{"formula": "tetragonal Cs4TlBr5", "sg": "No. 79", "case": "+1% biaxial strain in (001), no Poisson relaxation", "xc": "HSE06 hybrid DFT", "calculated smallest direct gap [eV]": 4.891}
{"formula": "LaBi2O4Br", "sg": "P4/mmm", "case": "+0.8% uniaxial strain along [100]", "xc": "r2SCAN meta-GGA", "lattice constant c [Å]": 9.387, "density [g/cm³]": 7.813, "mean distance to the nearest neighbour [Å]": 2.443, "shortest distance from Bi to its first shell of neighbours [Å]": 2.249, "longest distance from Bi to its first shell of neighbours [Å]": 2.261, "mean transverse strain [%]": -0.259}
{"formula": "rock-salt GaTe", "sg": "Fm-3m", "case": "-2% uniaxial strain along [111]", "xc": "HSE06 hybrid DFT", "lowest optical phonon at the zone centre (negative if imaginary) [cm⁻¹]": 71.03}
{"formula": "monoclinic AlSbSe3", "sg": "No. 12", "xc": "rVV10", "mean distance from the Sb site to its 3 nearest neighbours [Å]": 2.646}